Calculated properties

r2SCAN on r2SCAN+rVV10 geometries run on bare β-Si3N4(0001), Co atom (bonded to 4 C and Co, and to N and Si of the surface) of intact adsorbed dicobalt hexacarbonyl tert-butylacetylene, coverage 0.67 per nm² (remark: the surface is metastable, as it has a lower form; partly dissociated, with a bond stretched by over 18%; at best metastable, as a reacted form is lower; a bond of the surface opens) finished: Q_Bader of Co (ground state) = 0.39 e, final-state Bader charge of Co, including the core-hole charge = 0.26 e, Bader electrons gained by the adsorbate upon core-hole creation (overestimates the charge transfer) = 0.46
r2SCAN meta-GGA run on cubic AlOs (Pm-3m), Co on the Al site (Co_Al) finished: Bader charge on Co = 0.44 e, Co site moment, m(Co) = 2.05 μB, relaxation volume = -1.3 Å3, minimum Co-Os distance = 2.56 Å, minimum Co-Al distance = 3.01 Å